Calculated properties

* the reaction CH3CH2OH* → CH2CH2OH* + H* on Ru(0001) precovered with 0.6 cymene per nm², 1.59 nm² cell, cymene: p-cymene: optB88-vdW//rev-vdW-DF2 (remark: the same calculation in rev-vdW-DF2 missed its lab check on clean surfaces' barriers; the clean surface's cell may differ in width) energy of the transition state less that on the clean surface, both relative to the gas 0.13 eV